| crystal | case | theory | local magnetic moment in the atomic spheres of the Ge at 158.71 fs [μB] | local magnetic moment in the atomic spheres of the Ge at 201.64 fs [μB] |
|---|---|---|---|---|
| bare Ge(100), with buckled dimers (p(2×2)) | recoil ejection of Ge from the surface, kick 50° from the outward normal at a random open azimuth to the Ge atom, which has 3 Ge-Ge bonds to the surface and is outermost, 1.28 nm² cell at 0 K, one trajectory after a recoil of 11.08 eV | r2SCAN molecular dynamics | 0.67 | 0.72 |